Simulation summary

crystal; system; method; remark; result
amorphous SiO2 with 4.1 OH per nm²; "reaction O-H* + Si(NCO)4 → O-Si(NCO)3* + HNCO at a full inhibitor layer of (dimethylamino)trimethylsilane (bound by SiMe3(NMe2) + H* → SiC3H9* + C2H7N; 2.8 per nm²), 1.45 nm² cell, gas at 10 Pa"; transition-state theory on r2SCAN+rVV10; "not checked against measurements; one patch of a glass that a learned potential made; the slab has a lower form; with estimated vibrations"; "log10 of the net rate per site in s⁻¹, ignoring competing reactions (150 °C) -25.5; log10 of the net rate per site in s⁻¹, ignoring competing reactions (250 °C) -21.4; log10 of the net rate per site in s⁻¹, ignoring competing reactions (350 °C) -18.5"
Ru (0001), bare; "reaction [C6H9]* + RuO4 → [C6H9]O2RuO2* at a full inhibitor layer of 1-hexyne (bound by BuCCH → C6H9* + ½ H2; 6.3 per nm²), less one molecule per cell,, simulation cell cross-section 1.57 nm²"; r2SCAN+rVV10; not checked against measurements; reaction energy (from the separated reactants to the adsorbed products) -2.48 eV
bare TiN(100); "reaction LaCp3 → C15H14La* + H* (by C-H scission, on the surface's metal atoms; LaCp3 = tris(cyclopentadienyl)lanthanum), 1.16 nm² cell"; rev-vdW-DF2//r2SCAN+rVV10; r2SCAN+rVV10 missed its lab check on barriers; "activation barrier (from the adsorbed state) 1.22 eV; transition-state energy (relative to the separated reactants) 0.20 eV"
W (110), bare; "reaction Zr(NMe2)4 → C8H23N4Zr* + H* (by C-H scission; Zr(NMe2)4 = tetrakis(dimethylamido)zirconium) at a full inhibitor layer of aniline (bound by aniline → C6H6N* + ½ H2; 2.7 per nm²), less one molecule per cell,, at a gas pressure of 10 Pa, in a 1.48 nm² simulation cell"; transition-state theory on optB88-vdW//r2SCAN+rVV10; "not checked against measurements; assumes that the H is carried off; its electronic state is in doubt; with estimated vibrations"; "log10 of the net rate per site in s⁻¹, ignoring competing reactions (150 °C) -0.8; log10 of the net rate per site in s⁻¹, ignoring competing reactions (250 °C) -2.1; log10 of the net rate per site in s⁻¹, ignoring competing reactions (350 °C) -2.8"
non-crystalline HfO2 with 6.7 surface OH groups per square nanometer; "reaction O-[C2H6ClSi]* + HfCl4 → O-HfCl3* + [C2H6ClSi]Cl at a full inhibitor layer of dichlorodimethylsilane (bound by SiMe2Cl2 + H* → SiC2H6Cl* + HCl; 3.3 per nm²), simulation cell cross-section 1.19 nm²"; rev-vdW-DF2//r2SCAN+rVV10; "not checked against measurements; one patch of a glass that a learned potential made"; "reaction energy (from the separated reactants to the adsorbed products) -0.02 eV; reaction energy (from the separated reactants to the separated products) 0.48 eV"
Cu (111), bare; "reaction Co(CO)3(NO) → Co(CO)2(NO)* + CO* at a full inhibitor layer of butanethiol (bound by BuSH → C4H9S* + ½ H2; 6.1 per nm²), less one molecule per cell,, simulation cell cross-section 1.48 nm²"; r2SCAN+rVV10; "not checked against measurements; the inhibitors move aside, over an unknown barrier; the top may be a constrained point on the way into the layer"; "transition-state energy (relative to the separated reactants) 0.89 eV; shift of the transition-state energy by the inhibitor (inhibited less uninhibited surface, each at its best site) 1.79 eV"